Simulation summary

[HSE06 ΔSCF on r2SCAN+rVV10 geometries] α-cristobalite SiO2(101) with 4.9 single silanols per nm², surface O atom (bonded to H and Si, and to Ga of the adsorbate; donating an H bond to O; 0.1 Å below the adsorbate-free surface's top heavy atom) beside the adsorbed product of the step O-H* + GaEt3 → O-GaEt2* + C2H6, coverage 0.61 per nm² (remark: its lab check passed, but had no case like this; the product may have lower forms): O 1s BE (vs. E_vac of the adsorbate-free surface, one-point calibration to experiment) = 539.07 eV, O 1s chemical shift referenced to the substrate's own O 1s line = 1.12 eV
[HSE06 ΔSCF on r2SCAN+rVV10 geometries] hydroxylated m-HfO₂(1̄11) slab with 2.3 singly coordinated and 2.3 bridge-bonded OH groups per nm² of surface, surface O atom (bonded to 3 Hf, and to Hf of the adsorbate; 1.5 Å below the adsorbate-free surface's top heavy atom) beside the adsorbed product of the step O-H* + O-Hf(NEt2)3* → (O)2Hf(NEt2)2* + HNEt2 (earlier: Hf(NEt2)4 binds at O-H and loses NEt2 as HNEt2), 0.76 nm⁻² coverage (remark: its lab check passed, but had no case like this; the product may have lower forms): O 1s BE (vs. E_vac of the adsorbate-free surface, one-point calibration to experiment) = 535.37 eV, O 1s chemical shift referenced to the substrate's own O 1s line = 0.18 eV